aqueous Sn-O scission with HF as the etching species (Sn(OH)3-OSn(OH)3 cluster for SnO2), no further explicit waters, etchant at 1 mol/L, a path on which the metal first binds the new group | ωB97M-V/SMD//B3LYP-D4 (remark: this method missed its lab check; includes the metal's uptake of water; the metal may hold too few waters; forms with a further bridge, which can be much lower, were left out) | electronic energy change on forming the reactant complex from the isolated reactants -44.2 kJ mol⁻¹ | electronic energy of the first transition state (Sn–F bond formation with hydrogen transfer) with respect to the isolated reactants -42.7 kJ mol⁻¹ | ΔE_el(INT1, bond intact, new non-aqua ligand on the metal) vs. separated reactants -101.8 kJ mol⁻¹ | ΔE_elec of the H-transfer transition state TS2 vs. separated reactants -23.4 kJ mol⁻¹ | IM2 electronic energy vs. isolated reactants (non-water ligand added to metal, target bond unbroken) -92.8 kJ mol⁻¹ | electronic energy of the third transition state (Sn–O bond breaking) with respect to the separated reactants -52.7 kJ mol⁻¹
amorphous SiO2 film surface with an areal OH density of 4.1/nm², reaction O-H* + ZrCl4 → O-ZrCl3* + HCl at a full inhibitor layer of (dimethylamino)trimethylsilane (bound by SiMe3(NMe2) + H* → SiC3H9* + C2H7N; 2.8 per nm²), 1.45 nm² surface unit cell | rev-vdW-DF2//r2SCAN+rVV10 (remark: not checked against measurements; one patch of a glass that a learned potential made; the slab has a lower form) | apparent barrier (transition state vs. separated reactants) 0.85 eV | reaction barrier from the adsorbed state 1.28 eV | ΔE_TS, inhibited minus uninhibited surface, each at its best site 1.31 eV | reaction energy from the separated reactants to the adsorbed products 0.67 eV | reaction energy from the separated reactants to the separated products 0.39 eV
AlMo3 [Pm-3n], freestanding 0.19-nm-thick (100)-oriented thin film, 1 atomic layer, both faces Al/Mo-terminated, 300 K, current along the more conductive in-plane <100> axis | RPBE on rescaled r2SCAN geometries (remark: not checked against measurements; functionals differ widely on its moments; very sensitive to the Fermi level) | ballistic conductance per unit width at E − E_F = -0.2 eV 3.50 G₀/nm | ballistic conductance per unit width at E − E_F = -0.1 eV 3.67 G₀/nm | ballistic conductance per unit width at E − E_F = +0.1 eV 5.69 G₀/nm | ballistic conductance per unit width at E − E_F = +0.2 eV 5.54 G₀/nm
gas-phase reaction MgCp2(NHMe2) → MgCp2 + HNMe2 | ωB97M(2)//PBE0-D3(BJ) (remark: not checked against measurements) | bond dissociation enthalpy at 298 K 51.9 kJ mol⁻¹
gas-phase reaction [Y(NH2)3]2 → 2 Y(NH2)3 | a collision-limit estimate on ωB97M-V//PBE0-D3(BJ) (remark: not checked against measurements) | log₁₀ of the upper-bound high-pressure-limit rate coefficient in s⁻¹ at 200 °C -9.9 | log₁₀ of the upper-bound high-pressure-limit rate coefficient in s⁻¹ at 300 °C -4.7 | log₁₀ of the upper-bound high-pressure-limit rate coefficient in s⁻¹ at 400 °C -1.0
monoclinic P21/c Hf0.5Zr0.5O2 with 9.38% cation-site Cd doping and 4.69% of O sites vacant for charge compensation, no applied stress, one SQS realization with cell contents Zr15Hf14Cd3O61 | r2SCAN+rVV10 (remark: not checked against measurements) | VRH bulk modulus 195 GPa | shear modulus (Voigt–Reuss–Hill average) 83 GPa
gas-phase H2O activation by W(CO)5 through oxidative addition to yield WH(OH)(CO)5 | PW6B95-D3(BJ)//ωB97X-D3(BJ) (remark: the same calculation in ωB97M-V missed its lab check on transition metals' reaction enthalpies) | enthalpy of reaction at 298 K -6.4 kJ mol⁻¹
porous organosilicate glass (SiCOH) with a CH3:Si ratio of 2:3 (Si27C18O45H54 model), reaction Si-CH3 + H2 → Si-H + CH4 of one molecule with one Si-CH3 bond, at a typical Si–C linkage of 1.84 Å, target Si bonded to 3 O and 1 C, leaving C to 3 H and 1 Si, with Si–C–X angles of 111°, 111° and 111° | transition-state theory on r2SCAN+rVV10 (remark: not checked against measurements; the glass is a bond-switching model; other bonds change too; no tunnelling or back reaction) | log10(A/s⁻¹) at 900 °C (ZPE term included in A) 9.8
amorphous Si3N4, reaction Si-N + H2S → Si-SH + H-N of one molecule with one Si-N bond, at one 1.74 Å bond picked as typical, with the attacked Si bonded to 4 N, and the leaving N to 3 Si at angles of 109° and 130° to the bond | r2SCAN+rVV10 (remark: a learned potential made the glass; other bonds change too) | change in zero-point energy on forming the prereaction complex from the gas-phase molecule and the empty glass 0.21 eV
(2×1)-reconstructed Si(100) surface with each dimer atom capped by one H, F atom (bonded to Si of the surface; one of 2 alike) of reacted SF6 (split into F4S (with no bond to the surface) and 2 × F (on Si)), coverage 0.85 × 10¹⁴ cm⁻² | r2SCAN ΔSCF on r2SCAN+rVV10 geometries (remark: its lab check passed, but had no case like this; other products may be lower) | F 1s BE (vs. E_vac of the adsorbate-free surface, one-point calibration to experiment) 690.76 eV
InGaZnO4 in a low-density amorphous state at 5.24 g/cm³, O atom (bonded to 1 In, 1 Ga and 1 Zn; 2.78 Å from the defect) at an O vacancy holding two H (charge +2; as one H on metal and a hydroxyl; the missing O was bonded to 2 Ga and 2 Zn; nearest metals Ga at 1.8 Å, Ga at 1.9 Å, Zn at 2.6 Å, Zn at 3.4 Å and Zn at 3.6 Å) | r²SCAN (remark: not checked against measurements; a learned potential made the glass; includes a lasting rearrangement of the glass; without the cell's charged background, about 0.2 eV higher per unit of positive charge; with the core hole its sign may differ) | O 1s XPS binding energy shift (initial-state approximation) referenced to the mean of all O sites in the defect-free film 0.09 eV | initial-state ΔBE(O 1s) vs. the same atom without the defect 0.00 eV
GaN, Sr at the Ga position, charge state -1, free-carrier scattering neglected, defect concentration 1 × 10²⁰ cm⁻³, directionally averaged | r2SCAN + T-matrix and Boltzmann transport (remark: this method missed its lab check on dopants that give free carriers) | LTC at 300 K with the defect modelled solely by its mass difference ΔM 217 W/(m·K)
reaction Ti(N(CH3)2)2Cl2(g) + 4 Al(CH3)2Cl(g) + 3/2 H2(g) → TiAl(s) + 3 Al(CH3)Cl2(g) + 2 CH3NCH2(g) + 5 CH4(g) | ωB97M-V with measured sublimation enthalpies and rev-vdW-DF2's formation energy of the solid (remark: this method missed its lab check) | reaction enthalpy at 298 K -0.50 eV
surface-hydroxylated m-HfO2(-111) (2.3 OH_t and 2.3 OH_br per nm²), C atom (bonded to 3 H and C) of intact adsorbed EtSH, coverage 0.76 × 10¹⁴ cm⁻² | r2SCAN on r2SCAN+rVV10 geometries | initial-state Bader charge of C (no core hole) 0.04 e | final-state partial charge on C from Bader analysis, including the charge of the core hole -1.09 e | adsorbate's uptake of Bader electrons in response to core ionisation (overstates the charge transfer) 0.11
reaction Ni(PF3)4(g) + 1/2 [Al(N(CH3)2)3]2(g) → NiAl(s) + 4 PF3(g) + 3 CH3NCH2(g) + 3/2 H2(g) | rev-vdW-DF2 (remark: this method missed its lab check, putting depositions too far uphill) | electronic reaction energy ΔE_r 5.89 eV | reaction free energy at 200 °C with each gas at 1 bar -0.18 eV | reaction free energy at 300 °C with each gas at 1 bar -1.27 eV | reaction free energy at 400 °C with each gas at 1 bar -2.35 eV
gaseous Pd(CO)4⁺, doublet, cation of: tetracarbonylpalladium | ωB97X-D3(BJ) | distance between the central Pd atom and a coordinating C atom 2.129 Å | min ∠C-Pd-C 94 degrees | maximum C-Pd-C angle 150 degrees
an α-In2Se3-type monolayer of In2S3, at +4% biaxial strain, in a form with sixfold metals and the middle anion moved along a lattice vector, on the polar form's lattice | r2SCAN+rVV10 (remark: not checked against measurements) | energy measured from that of the polar configuration 83.38 meV per 5-atom cell
HNMe2 adsorbed on Si0.5Ge0.5(100)-(2×1), with one H on each dimer atom, molecularly adsorbed at 0.82 per nm² | HSE06-D3//r2SCAN+rVV10 (remark: not checked against measurements; one random arrangement of the alloy) | electronic adsorption energy ΔE_ads, exothermic negative -0.36 eV
RhCl2_ads + H_ads → RhCl_ads + HCl_ads over MnP-type RhSi(011) with Si termination (cell axes b < a < c) | optB88-vdW//rev-vdW-DF2 (remark: this method puts whole depositions too far uphill) | reaction energy for separately adsorbed reactants and products 0.91 eV
bare CoSi2(111), ending in a Si-Co-Si trilayer, F atom (in CF2; bonded to C; one of 2 alike) of reacted CF3 (split into CF2 (on Co and Si) and F (on Si)), coverage 0.91 per nm² | r2SCAN ΔSCF on r2SCAN+rVV10 geometries (remark: its lab check passed, but had no case like this; other products may be lower) | F 1s core-level binding energy (CLBE, Fermi-level reference, aligned to one measured peak) 685.55 eV
gas-phase reaction [Sn(NH2)2]2 → 2 Sn(NH2)2 | PBE0-D3(BJ) (remark: not checked against measurements) | Δ_dissH(298 K) 139.9 kJ mol⁻¹ | ΔS of reaction at T = 298 K and p = 1 bar 195 J/(mol K)
Si-doped t-HfO2 (P42/nmc) with 3.12% cation substitution and 1.56% of O sites vacant, the vacancies left uncompensated, no applied stress, one SQS realization with cell contents Hf31SiO63 | GGA-PBEsol (remark: not checked against measurements) | pseudocubic lattice parameter, shortest axis 5.038 Å | intermediate pseudocubic lattice constant 5.040 Å | longest pseudocubic lattice constant 5.161 Å
Sc substituting for Al at the asymmetric 35.4° grain boundary (1 -4 1)/(-11 -4 5) (Σ27) in L12 Al3Sc, antisites at 1.88 at./nm² in the lowest-energy distribution found | r²SCAN (remark: not checked against measurements) | mean energy of segregation per antisite defect from a substitutional lattice site in bulk Al3Sc (negative if exothermic) -1.43 eV
HCl* on Si-terminated tetragonal MoSi2(112) precovered with 7.3 Si*/nm², 1.24 nm² surface supercell | rev-vdW-DF2 (remark: the search may have missed a lower arrangement of the layer) | Cl–H bond distance in the adsorbate 1.37 Å